PBEsol predicts that MgSbSe2I in C2/m, #12 has a hole effective mass (harmonic mean over directions) of 0.928 mₑ, a G_VRH of 20.96 GPa, an isotropic Young's modulus in the Voigt–Reuss–Hill (VRH) scheme of 52.25 GPa, a VRH Poisson's ratio of 0.246 and a polycrystalline longitudinal elastic wave velocity v_l of 3.418 km s⁻¹. HSE06 gives RbKCaH4 in I4mm, #107 (remark: doubtful) a hole effective mass (harmonic mean over directions) of 2.084 mₑ. vdW-DF-cx predicts that Y2TeH4 in R-3m, #166 has a hole effective mass (harmonic mean over directions) of 0.126 mₑ, a G_VRH of 58.50 GPa, an isotropic Young's modulus in the Voigt–Reuss–Hill (VRH) scheme of 141.0 GPa, a stiffness matrix element C11 of 172.8 GPa and a stiffness matrix element C12 of 39.95 GPa. r2SCAN predicts that CsRbH2I4 in I422, #97 (remark: doubtful) has a hole effective mass (harmonic mean over directions) of 0.943 mₑ. BEEF-vdW gives BaLi2HfSe3S in Cm, #8 a hole effective mass (harmonic mean over directions) of 0.913 mₑ. r2SCAN predicts that SrCaMgP2 in Cmc21, #36 has a hole effective mass (harmonic mean over directions) of 0.512 mₑ. r2SCAN predicts that RbNaPH in P3m1, #156 has a hole effective mass (harmonic mean over directions) of 1.255 mₑ. LMBJ gives K2TlVSe4 in I-42m a hole effective mass (harmonic mean over directions) of 1.010 mₑ. PBEsol predicts that SrCd2F6 in P-31m, #162 has a hole effective mass (harmonic mean over directions) of 3.630 mₑ, a G_VRH of 18.75 GPa, an isotropic Young's modulus in the Voigt–Reuss–Hill (VRH) scheme of 50.97 GPa, a stiffness matrix element C11 of 97.45 GPa and a stiffness matrix element C12 of 61.59 GPa. PBEsol gives Li2CdSiS2Te2 in Fmm2, #42 (remark: doubtful) a hole effective mass (harmonic mean over directions) of 0.594 mₑ. TASK gives RbKLaYO4 in P2/m, #10 a hole effective mass (harmonic mean over directions) of 1.302 mₑ. r²SCAN+D3(BJ) gives GaSbSe4 in P-42c a hole effective mass (harmonic mean over directions) of 0.582 mₑ. r2SCAN predicts that LiSi2P3 in Imm2 has a hole effective mass (harmonic mean over directions) of 0.589 mₑ. r2SCAN gives Pb2TiSiO6 in P4/mmm, #123 a hole effective mass (harmonic mean over directions) of 0.421 mₑ. MN15-L gives Ga2AlP2As in I-4m2 a hole effective mass (harmonic mean over directions) of 0.286 mₑ. r2SCAN gives AlInB2PAs3 in Cm, #8 a hole effective mass (harmonic mean over directions) of 0.238 mₑ and a highest phonon frequency at q = 0 for the cell used in the calculation of 627.2 cm⁻¹.